Relaxed structures from a DFT study of interstitial Ga near the interface of amorphous HfO2 on amorphous InGaZn4O7

They can include metastable forms and reference structures, such as a clean host or a free molecule. Learned potentials proposed many of the starting structures, and made any amorphous part.

A periodic cell (Ga12Hf40In11O157Zn44, charge +2, net moment 1 μB), relaxed in r2SCAN:
264
Lattice="11 0 0 0 11 0 0 0 26.5684" pbc="T T T"
O 4.369 8.546 0.046
O 2.917 6.355 0.614
O 10.896 7.097 0.573
In 1.471 2.535 0.891
O 9.682 9.494 0.895
O 6.697 8.968 0.982
O 1.883 9.965 1.106
Zn 7.313 7.13 1.18
Zn 0.076 10.804 1.173
O 6.155 5.572 1.327
O 1.122 4.477 1.441
Zn 2.873 8.332 1.421
Zn 5.858 1.796 1.533
O 5.16 10.976 1.536
In 7.944 10.493 1.653
O 10.828 1.576 2.048
Zn 4.397 5.968 2.002
Zn 3.299 0.042 2.108
Zn 10.132 7.895 2.227
O 7.761 1.449 2.316
O 2.609 1.828 2.474
O 5.335 3.306 2.572
Zn 5.491 9.129 2.635
O 8.87 4.135 2.673
Zn 6.901 4.378 2.726
Ga 9.257 2.372 2.81
O 8.386 7.267 2.812
O 4.163 7.782 2.824
Zn 1.408 5.176 3.191
O 3.387 5.412 3.593
O 0.081 6.531 3.636
O 7.018 9.96 3.616
Zn 0.945 1.847 3.746
In 3.701 3.219 3.779
O 10.261 9.201 3.887
O 3.973 10.539 3.947
In 9.018 5.718 4.142
Zn 5.757 0.265 4.391
O 1.672 3.539 4.403
O 9.931 1.883 4.53
O 2.165 8.37 4.525
O 7.072 4.886 4.629
Ga 3.548 7.013 4.637
Zn 8.204 8.746 4.554
Zn 10.143 10.95 4.739
Ga 0.386 7.971 4.766
O 5.016 2.064 5.024
O 1.272 0.303 5.08
Ga 2.736 10.028 5.158
Zn 6.367 3.363 5.497
O 5.051 7.405 5.629
O 8.266 7.202 5.689
Zn 1.046 4.705 5.903
O 10.054 4.972 5.861
Zn 9.565 3.081 6.128
Zn 6.508 6.158 6.091
O 8.877 10.35 6.086
O 2.405 6.115 6.218
O 6 10.847 6.373
Ga 1.189 1.358 6.638
O 0.101 7.944 6.573
O 7.771 2.414 6.726
Zn 5.369 8.976 6.708
Zn 4.686 1.314 6.776
Ga 7.689 0.496 6.917
O 0.478 3.01 6.913
O 5.361 4.524 6.881
O 3.297 9.484 6.865
In 9.476 6.575 7.328
O 2.86 1.127 7.386
Zn 10.209 9.57 7.367
Zn 3.706 5.294 7.466
Zn 1.993 7.681 7.541
O 0.085 0.316 7.692
O 7.666 5.508 7.974
O 6.365 8.333 8.309
In 6.62 3.648 8.407
O 5.247 2.031 8.503
Ga 2.686 10.471 8.451
O 7.72 0.268 8.733
Zn 0.653 3.897 8.702
O 10.735 5.603 8.726
O 3.49 6.912 8.821
O 9.421 8.398 8.759
O 1.474 9.111 8.834
O 2.618 4.158 8.869
Zn 3.339 2.374 9.188
Ga 0.256 0.94 9.427
Zn 4.654 8.368 9.384
Zn 5.794 0.544 9.591
In 6.753 6.457 9.578
O 4.228 10.265 9.573
O 2.063 0.803 9.822
O 10.656 2.609 9.782
In 7.724 9.343 9.778
O 5.362 4.909 10.051
In 10.957 8.96 10.295
Zn 8.317 1.372 10.396
O 7.397 3.125 10.422
In 3.311 5.524 10.418
Ga 10.296 5.935 10.449
O 10.127 10.908 10.401
O 6.068 8.013 10.819
O 8.445 6.136 10.883
O 4.101 2.119 11.033
O 6.95 0.004 11.092
O 0.534 7.134 11.107
Zn 5.602 3.371 11.35
In 3.382 0.006 11.486
O 8.953 8.882 11.51
Zn 8.433 4.28 11.63
Zn 10.764 2.646 11.726
O 10.428 4.572 11.716
O 1.632 9.811 11.894
O 2.307 4.622 12.065
O 3.74 6.882 12.138
Zn 2.091 7.959 12.135
Zn 9.387 10.643 12.235
O 9.106 1.618 12.324
Zn 2.761 2.702 12.332
Zn 8.335 7.377 12.521
Ga 5.21 7.958 12.502
O 4.748 9.747 12.587
O 1.043 1.869 12.917
Zn 6.418 10.8 12.922
Zn 0.617 5.449 13.013
O 5.202 4.013 13.201
O 3.76 0.967 13.449
O 6.573 7.067 13.418
Zn 1.063 10.89 13.545
O 8.224 4.138 13.59
Zn 3.539 5.157 13.569
O 6.58 1.607 13.837
O 1.394 7.123 13.76
Ga 8.294 2.301 13.871
O 9.523 6.689 13.942
O 10.222 10.006 13.887
Zn 6.529 5.133 13.963
Zn 10.758 8.142 14.237
O 7.171 9.636 14.331
O 2.987 3.248 14.365
Zn 4.12 10.274 14.533
Hf 4.826 2.263 14.644
O 10.951 4.29 14.612
O 4.555 8.225 14.75
O 2.218 9.721 14.762
Hf 1.172 2.725 14.895
O 9.294 1.541 15.237
Hf 9.295 5.241 15.334
Hf 2.632 7.706 15.34
O 3.144 5.766 15.438
Hf 8.76 10.401 15.366
O 1.046 0.868 15.473
Hf 6.53 7.883 15.498
O 7.298 5.94 15.636
O 4.743 0.698 16.017
O 5.123 3.753 16.112
O 0.662 8.076 16.113
O 8.498 8.424 16.148
O 8.14 3.748 16.243
Hf 1.336 10.237 16.611
O 7.555 0.442 16.666
O 10.276 10.112 16.665
O 1.825 3.409 16.753
O 5.375 6.546 17.02
O 5.909 9.105 17.033
Hf 3.488 4.665 17.123
O 9.845 6.087 17.145
O 2.953 8.785 17.089
Hf 8.715 2.09 17.281
Hf 6.628 4.742 17.396
Hf 10.079 8.116 17.397
Hf 5.779 0.086 17.636
O 10.199 3.537 17.851
O 1.768 0.81 17.987
Hf 4.484 7.947 18.149
O 2.991 6.263 18.367
O 10.126 1.015 18.539
Hf 0.906 2.696 18.457
O 7.309 2.938 18.451
O 4.976 4.354 18.576
O 0.584 9.351 18.595
O 7.724 5.874 18.822
O 4.667 9.891 18.948
O 8.81 8.623 18.988
O 7.339 0.409 19.135
O 4.938 1.494 19.15
O 2.551 3.785 19.055
Hf 9.631 5.151 19.173
Ga 0.873 0.097 19.419
O 0.281 6.796 19.458
Hf 9.016 10.609 19.702
O 5.61 7.439 19.839
Hf 4.266 3.187 20.083
O 0.317 4.215 20.108
Hf 1.941 5.576 20.055
Hf 7.645 7.559 20.288
O 0.857 1.72 20.432
O 8.857 3.642 20.406
Hf 0.985 8.496 20.415
Hf 7.293 2.123 20.519
O 2.3 10.337 20.521
Hf 4.375 10.982 20.559
O 2.71 7.517 20.748
O 10.814 10.226 20.901
O 9.034 1.17 21.021
O 9.081 6.355 20.974
O 5.913 3.524 21.129
O 3.424 4.822 21.287
O 8.274 9.533 21.328
O 6.15 0.543 21.428
O 3.426 1.628 21.357
Hf 10.315 2.755 21.494
Hf 4.686 7.398 21.704
O 4.685 9.465 21.89
Hf 1.741 0.665 22.139
O 6.707 7.974 22.165
O 10.967 8.037 22.155
O 1.219 5.837 22.287
O 5.701 5.891 22.583
O 7.576 2.503 22.722
Hf 6.565 10.04 22.711
O 1.421 2.971 22.786
Hf 9.974 6.129 22.795
O 10.845 0.999 22.936
Hf 9.906 9.903 22.868
O 10.145 4.093 22.968
Hf 6.37 4.083 23.116
Hf 2.639 4.459 23.137
O 1.735 9.725 23.11
O 3.603 7.38 23.417
Hf 1.588 7.668 23.495
O 4.438 3.474 23.648
O 8.132 5.455 23.591
O 8.26 10.807 23.607
O 8.934 8.06 23.691
O 2.309 0.966 24.04
Hf 7.042 7.116 24.154
O 5.681 0.617 24.251
O 6.114 8.938 24.501
Hf 0.456 2.301 24.6
O 10.961 6.728 24.578
Hf 7.649 1.459 24.663
O 2.361 5.674 24.736
O 10.743 9.684 24.75
Zn 9.08 4.053 24.835
Hf 4.053 1.877 24.952
O 9.491 2.053 25.026
O 7.116 3.506 25.058
O 5.587 6.018 25.209
Hf 1.865 10.331 25.3
O 2.053 8.285 25.36
O 2.321 2.993 25.543
Hf 3.883 7.035 25.486
O 10.93 4.096 25.589
Hf 9.831 8.133 25.722
O 3.693 0.025 25.859
O 8.114 7.143 25.941
O 0.761 0.889 26.136
Hf 5.566 10.145 26.135
O 7.291 0.339 26.324
Zn 5.918 4.366 26.383
Hf 1.024 5.634 26.366
O 5.042 2.604 26.464

A periodic cell (Ga12Hf40In11O157Zn44, charge +1), relaxed in r2SCAN:
264
Lattice="11 0 0 0 11 0 0 0 26.5684" pbc="T T T"
O 4.399 8.679 0.306
O 3.002 6.522 0.645
O 0.035 7.11 0.658
In 1.355 2.525 0.904
O 6.828 8.917 0.877
O 9.757 9.476 0.887
Zn 0.221 10.754 1.092
Zn 7.387 7.069 1.16
O 6.166 5.563 1.287
Zn 5.934 1.78 1.444
O 1.363 4.502 1.515
Zn 2.831 8.339 1.54
O 5.182 10.987 1.54
In 8.012 10.454 1.609
O 1.844 9.928 1.682
Zn 4.404 5.983 1.965
O 10.809 1.531 2.059
Zn 3.333 0.052 2.197
O 7.781 1.395 2.319
Zn 10.23 7.907 2.261
O 5.308 3.283 2.416
O 2.588 1.831 2.494
Zn 5.552 9.063 2.451
O 8.866 4.081 2.667
Zn 6.881 4.345 2.676
Ga 9.266 2.321 2.826
O 8.464 7.224 2.792
O 4.263 7.753 2.923
Zn 1.484 5.153 3.275
O 3.471 5.374 3.629
O 7.059 9.887 3.557
Zn 0.98 1.802 3.745
In 3.73 3.18 3.711
O 0.115 6.462 3.699
O 10.274 9.129 3.942
O 4 10.561 4.034
In 9.044 5.66 4.126
Zn 5.812 0.181 4.347
O 9.944 1.836 4.544
O 1.72 3.485 4.466
Zn 8.225 8.661 4.489
O 7.069 4.855 4.586
Ga 3.638 7 4.623
O 2.201 8.307 4.576
Zn 10.166 10.898 4.745
Ga 0.422 7.91 4.805
O 5.072 2.039 4.961
O 1.263 0.252 5.101
Ga 2.738 9.988 5.165
Zn 6.396 3.33 5.473
O 8.287 7.148 5.675
O 5.053 7.328 5.749
Zn 1.048 4.643 5.936
O 10.047 4.912 5.87
Zn 9.572 3.024 6.138
Zn 6.543 6.107 6.095
O 8.899 10.334 6.105
O 2.379 6.056 6.253
O 6.021 10.813 6.353
O 0.102 7.896 6.603
Ga 1.193 1.309 6.651
Zn 4.684 1.277 6.705
O 7.776 2.378 6.728
Zn 5.381 8.958 6.722
Ga 7.697 0.459 6.927
O 0.46 2.947 6.939
O 5.379 4.458 6.858
O 3.294 9.442 6.879
In 9.488 6.526 7.329
O 2.875 1.087 7.375
Zn 3.732 5.256 7.422
Zn 10.202 9.524 7.387
Zn 2.006 7.624 7.549
O 0.121 0.247 7.719
O 7.663 5.467 7.955
O 6.386 8.305 8.309
In 6.602 3.601 8.402
O 5.257 1.963 8.456
Ga 2.675 10.41 8.454
O 7.73 0.225 8.739
Zn 0.68 3.839 8.725
O 10.723 5.528 8.734
O 2.643 4.088 8.814
O 3.519 6.858 8.802
O 9.416 8.339 8.765
O 1.478 9.034 8.859
Zn 3.354 2.305 9.157
Zn 4.663 8.317 9.384
Ga 0.259 0.875 9.457
Zn 5.777 0.493 9.581
In 6.77 6.409 9.573
O 4.228 10.208 9.553
O 2.071 0.734 9.817
O 10.709 2.555 9.815
In 7.721 9.296 9.793
O 5.375 4.846 9.985
In 10.953 8.889 10.327
Zn 8.275 1.314 10.428
O 7.39 3.078 10.386
In 3.319 5.458 10.372
O 10.127 10.836 10.414
Ga 10.282 5.849 10.46
O 6.072 7.943 10.8
O 8.435 6.082 10.887
O 4.106 2.044 11.006
O 0.494 7.058 11.142
O 6.917 10.941 11.082
Zn 5.601 3.318 11.336
O 8.932 8.819 11.511
In 3.379 10.936 11.49
Zn 8.397 4.23 11.65
O 10.402 4.505 11.739
Zn 10.73 2.584 11.767
O 2.266 4.563 11.941
O 1.638 9.715 11.866
O 3.735 6.829 12.065
Zn 2.09 7.871 12.157
Zn 9.345 10.587 12.25
O 9.065 1.569 12.312
Zn 2.718 2.66 12.252
Ga 5.191 7.909 12.48
O 4.732 9.676 12.526
Zn 8.329 7.335 12.577
O 1.013 1.672 12.912
Zn 6.357 10.75 12.935
O 5.159 4.007 13.109
Zn 0.386 5.587 13.1
O 3.723 0.846 13.449
O 6.524 7.039 13.424
Zn 3.458 5.13 13.465
Zn 1.058 10.7 13.52
O 8.154 4.084 13.566
O 6.516 1.595 13.735
O 1.381 7.198 13.817
Ga 8.243 2.257 13.891
O 9.587 6.619 13.926
O 10.215 9.963 13.87
Zn 6.468 5.077 13.981
O 2.933 3.17 14.19
O 7.211 9.588 14.261
Zn 10.723 8.127 14.457
Hf 4.78 2.254 14.58
O 10.889 4.248 14.579
Zn 4.018 10.268 14.635
Hf 1.077 2.672 14.774
O 4.468 8.325 14.802
O 2.054 9.845 14.976
O 9.327 1.526 15.192
O 3.193 5.819 15.264
Hf 9.266 5.195 15.431
Hf 8.777 10.33 15.377
Hf 2.569 7.729 15.484
Hf 6.523 7.903 15.502
O 7.292 5.938 15.581
O 5.118 3.797 15.946
O 4.722 0.775 16.026
O 0.876 1.162 16.007
O 8.073 3.712 16.22
O 8.463 8.368 16.15
O 0.657 7.866 16.262
O 7.487 0.489 16.451
O 1.871 3.518 16.465
O 10.294 9.957 16.604
Hf 3.456 4.679 16.936
O 5.418 6.656 16.985
O 5.881 9.178 16.992
Hf 1.332 10.33 16.983
O 9.754 6.033 17.185
O 2.917 8.913 17.215
Hf 8.713 2.024 17.292
Hf 6.583 4.859 17.331
Hf 5.833 0.146 17.591
Hf 10.108 8.025 17.553
Hf 1.028 2.313 17.914
O 10.216 3.493 17.861
O 2.972 6.359 17.999
O 2.132 0.708 18.176
O 10.224 1.022 18.25
Hf 4.504 8.042 18.181
O 4.921 4.359 18.418
O 7.609 3.293 18.598
O 0.288 9.555 18.747
O 7.664 0.66 18.849
O 2.4 3.862 18.809
O 7.588 5.926 18.753
O 8.717 8.786 18.95
O 4.779 9.984 18.96
O 5.18 1.594 19.151
Hf 9.187 4.748 19.218
O 0.485 7.162 19.311
Hf 9.445 10.666 19.579
Hf 1.958 5.817 19.725
O 5.697 7.594 19.826
Hf 4.153 3.287 19.973
Hf 7.701 7.72 20.338
Hf 7.251 2.098 20.386
Ga 0.435 2.952 20.362
O 0.126 4.836 20.425
O 2.936 7.621 20.364
Hf 1.094 8.779 20.436
Hf 4.354 0.107 20.5
O 2.441 10.306 20.536
O 9.08 6.354 20.733
O 8.888 3.522 20.823
O 8.988 1.065 20.969
O 5.879 3.548 21.018
O 3.261 4.832 21.011
O 3.228 1.738 21.089
O 10.908 10.404 21.116
O 6.232 0.529 21.328
O 8.356 9.508 21.365
Hf 4.653 7.674 21.632
Hf 1.569 0.55 21.921
O 4.704 9.672 21.953
O 0.466 2.324 22.059
Hf 10.349 5.791 22.225
O 6.661 8.011 22.238
O 10.824 8.04 22.183
O 1.39 6.127 22.288
O 5.242 5.848 22.368
Hf 9.438 2.128 22.623
Hf 6.609 10.138 22.74
O 7.436 2.518 22.76
Hf 6.466 4.314 22.905
O 1.797 9.707 22.967
Hf 9.843 9.863 22.962
Hf 3.237 5.128 23.058
O 7.99 5.733 23.142
O 10.212 4.076 23.262
O 3.462 7.397 23.276
O 10.918 0.569 23.436
O 8.284 0.195 23.468
O 2.031 3.703 23.463
O 2.409 1.141 23.742
O 4.706 3.632 23.723
Hf 1.377 7.739 23.656
O 8.599 8.609 24.132
O 5.74 0.554 24.196
Hf 7.123 7.191 24.229
Hf 0.784 2.596 24.418
O 10.873 6.63 24.638
O 5.771 8.824 24.57
O 9.402 2.186 24.735
O 10.974 9.31 24.701
Hf 4.045 2.004 24.826
Hf 7.41 1.676 24.867
O 2.454 5.943 24.861
Hf 1.807 10.521 24.94
O 7.363 3.849 24.974
Zn 9.271 4.261 25.035
O 5.548 6.113 25.114
O 2.287 8.584 25.332
Hf 3.963 7.366 25.452
O 3.653 0.094 25.721
O 2.573 2.862 25.826
O 0.109 3.981 25.839
Hf 9.833 8.036 25.795
O 8.243 6.777 25.942
O 0.804 0.899 26.075
O 5.586 2.442 26.134
Hf 5.506 10.212 26.107
Zn 6.024 4.488 26.227
O 7.332 0.294 26.318
Hf 1.172 5.665 26.44

A periodic cell (Ga12Hf40In11O157Zn44, charge +3), relaxed in r2SCAN:
264
Lattice="11 0 0 0 11 0 0 0 26.5684" pbc="T T T"
O 4.369 8.552 0.06
O 2.916 6.365 0.624
O 10.901 7.103 0.583
In 1.464 2.54 0.884
O 9.679 9.497 0.909
O 6.702 8.967 0.981
O 1.878 9.971 1.127
Zn 7.313 7.128 1.179
Zn 0.072 10.808 1.161
O 6.153 5.571 1.342
Zn 2.862 8.334 1.413
Zn 5.865 1.795 1.522
O 1.129 4.479 1.451
O 5.161 10.974 1.549
In 7.938 10.498 1.65
Zn 4.393 5.983 1.999
Zn 3.295 0.047 2.1
O 10.828 1.576 2.058
Zn 10.131 7.899 2.227
O 7.764 1.444 2.336
O 2.605 1.836 2.473
O 5.356 3.288 2.598
Zn 5.487 9.132 2.614
O 8.874 4.132 2.689
Zn 6.905 4.381 2.732
Ga 9.26 2.369 2.816
O 8.387 7.267 2.822
O 4.155 7.791 2.837
Zn 1.415 5.178 3.194
O 3.392 5.416 3.602
O 7.011 9.955 3.62
Zn 0.949 1.849 3.744
O 0.084 6.526 3.653
In 3.701 3.218 3.766
O 10.255 9.199 3.903
O 3.957 10.557 3.955
In 9.02 5.717 4.148
Zn 5.746 0.259 4.387
O 1.683 3.537 4.418
O 9.934 1.883 4.54
O 2.161 8.371 4.548
Zn 8.196 8.732 4.536
O 7.076 4.884 4.643
Ga 3.553 7.026 4.631
Zn 10.135 10.951 4.744
Ga 0.381 7.971 4.776
O 5.003 2.065 5.034
O 1.266 0.308 5.088
Ga 2.729 10.035 5.163
Zn 6.351 3.364 5.49
O 8.262 7.203 5.696
O 5.041 7.403 5.652
Zn 1.041 4.705 5.909
O 10.049 4.971 5.871
Zn 9.556 3.082 6.13
Zn 6.505 6.159 6.093
O 8.873 10.367 6.098
O 2.392 6.114 6.233
O 5.996 10.851 6.375
Ga 1.181 1.36 6.644
O 0.089 7.946 6.582
O 7.761 2.421 6.731
Zn 5.365 8.982 6.718
Zn 4.676 1.307 6.778
Ga 7.681 0.503 6.926
O 0.471 3.011 6.919
O 5.353 4.525 6.882
O 3.297 9.498 6.87
In 9.468 6.578 7.333
O 2.853 1.138 7.394
Zn 10.196 9.574 7.373
Zn 3.705 5.305 7.469
Zn 1.987 7.681 7.545
O 0.088 0.312 7.7
O 7.65 5.515 7.983
O 6.359 8.34 8.321
In 6.602 3.658 8.411
O 5.245 2.034 8.499
Ga 2.678 10.474 8.456
O 7.712 0.273 8.74
Zn 0.648 3.897 8.709
O 10.72 5.598 8.727
O 3.495 6.915 8.828
O 9.409 8.398 8.761
O 1.471 9.109 8.834
O 2.614 4.163 8.872
Zn 3.332 2.377 9.189
Ga 0.251 0.939 9.435
Zn 4.649 8.373 9.406
Zn 5.781 0.558 9.605
In 6.751 6.466 9.592
O 4.222 10.269 9.574
O 2.058 0.802 9.826
O 10.657 2.608 9.785
In 7.718 9.351 9.789
O 5.361 4.909 10.04
In 10.955 8.96 10.298
Zn 8.307 1.37 10.408
O 7.392 3.128 10.412
In 3.31 5.527 10.422
O 10.119 10.902 10.397
Ga 10.292 5.936 10.453
O 6.065 8.012 10.831
O 8.442 6.134 10.883
O 4.106 2.117 11.023
O 6.938 0.004 11.093
O 0.535 7.133 11.093
Zn 5.601 3.373 11.354
In 3.373 0.004 11.491
O 8.949 8.88 11.508
Zn 8.432 4.279 11.633
Zn 10.765 2.646 11.732
O 10.428 4.57 11.711
O 1.623 9.807 11.885
O 2.312 4.615 12.057
O 3.735 6.889 12.117
Zn 2.085 7.96 12.142
Zn 9.394 10.639 12.241
O 9.102 1.615 12.318
Zn 2.768 2.694 12.337
Zn 8.335 7.379 12.531
Ga 5.203 7.956 12.529
O 4.743 9.748 12.579
O 1.046 1.863 12.911
Zn 6.412 10.797 12.928
Zn 0.607 5.444 13.021
O 5.197 4.016 13.19
O 3.758 0.967 13.436
O 6.576 7.055 13.416
O 8.219 4.13 13.582
Zn 3.53 5.146 13.573
Zn 1.061 10.885 13.551
O 6.577 1.608 13.826
O 1.396 7.112 13.757
Ga 8.294 2.296 13.876
O 9.532 6.677 13.934
O 10.224 9.995 13.884
Zn 6.527 5.123 13.974
Zn 10.759 8.132 14.251
O 7.179 9.629 14.321
O 2.987 3.241 14.36
Zn 4.117 10.273 14.532
Hf 4.827 2.259 14.647
O 10.948 4.278 14.604
O 4.561 8.213 14.72
O 2.22 9.709 14.753
Hf 1.172 2.717 14.899
O 9.3 1.531 15.231
Hf 9.299 5.234 15.34
Hf 2.637 7.699 15.339
O 3.148 5.759 15.432
Hf 8.763 10.393 15.369
O 1.054 0.857 15.465
Hf 6.536 7.876 15.501
O 7.305 5.933 15.635
O 4.74 0.691 16.007
O 5.128 3.751 16.102
O 0.669 8.067 16.113
O 8.502 8.416 16.147
O 8.143 3.738 16.236
Hf 1.343 10.23 16.612
O 7.553 0.439 16.657
O 1.828 3.403 16.75
O 10.284 10.102 16.66
O 5.379 6.547 17.014
O 5.906 9.103 17.023
Hf 3.49 4.662 17.125
O 9.85 6.082 17.143
O 2.964 8.783 17.078
Hf 8.716 2.082 17.285
Hf 6.634 4.737 17.398
Hf 10.085 8.11 17.402
Hf 5.779 0.084 17.635
O 10.201 3.531 17.851
O 1.767 0.807 17.984
Hf 4.489 7.942 18.15
O 2.995 6.262 18.362
O 10.126 1.006 18.536
Hf 0.908 2.693 18.458
O 7.316 2.941 18.451
O 4.98 4.349 18.569
O 0.593 9.345 18.593
O 7.728 5.872 18.82
O 4.673 9.887 18.946
O 8.814 8.622 18.989
O 7.343 0.413 19.127
O 4.941 1.492 19.147
O 2.554 3.786 19.051
Hf 9.633 5.146 19.177
Ga 0.874 0.093 19.419
O 0.281 6.795 19.456
Hf 9.016 10.608 19.705
O 5.613 7.433 19.84
Hf 4.267 3.184 20.084
O 0.32 4.213 20.11
Hf 1.943 5.576 20.054
Hf 7.649 7.556 20.289
O 0.857 1.718 20.431
O 8.858 3.642 20.412
Hf 0.985 8.494 20.416
Hf 7.294 2.122 20.52
O 2.301 10.336 20.524
Hf 4.376 10.979 20.558
O 2.711 7.514 20.747
O 10.814 10.224 20.899
O 9.036 1.169 21.022
O 9.083 6.351 20.978
O 5.915 3.524 21.129
O 3.425 4.822 21.288
O 8.276 9.532 21.333
O 6.152 0.539 21.428
O 3.43 1.628 21.354
Hf 10.318 2.754 21.496
Hf 4.687 7.395 21.706
O 4.687 9.462 21.889
Hf 1.745 0.67 22.138
O 6.709 7.969 22.167
O 10.968 8.037 22.161
O 1.219 5.838 22.293
O 5.698 5.892 22.6
O 7.574 2.497 22.726
Hf 6.567 10.034 22.709
O 1.427 2.973 22.784
Hf 9.976 6.125 22.799
O 10.847 1.001 22.937
Hf 9.908 9.904 22.869
O 10.15 4.085 22.981
Hf 6.37 4.08 23.116
Hf 2.642 4.463 23.139
O 1.73 9.731 23.116
O 3.602 7.384 23.419
Hf 1.588 7.669 23.499
O 8.133 5.451 23.596
O 8.259 10.802 23.614
O 4.439 3.474 23.653
O 8.935 8.057 23.697
O 2.314 0.973 24.04
Hf 7.043 7.113 24.157
O 5.676 0.618 24.264
O 6.109 8.935 24.505
Hf 0.451 2.312 24.596
O 10.963 6.728 24.587
Hf 7.651 1.46 24.66
O 2.365 5.679 24.744
Zn 9.074 4.056 24.845
O 10.74 9.69 24.759
Hf 4.052 1.883 24.959
O 9.489 2.055 25.032
O 7.109 3.504 25.062
O 5.587 6.028 25.226
Hf 1.86 10.339 25.291
O 2.056 8.295 25.365
O 2.315 3.001 25.541
Hf 3.884 7.045 25.487
O 10.924 4.099 25.606
Hf 9.832 8.132 25.723
O 3.687 0.031 25.874
O 8.118 7.139 25.947
O 0.76 0.896 26.138
Hf 5.561 10.149 26.128
O 7.278 0.355 26.336
Zn 5.911 4.374 26.382
Hf 1.024 5.637 26.369
O 5.026 2.619 26.481
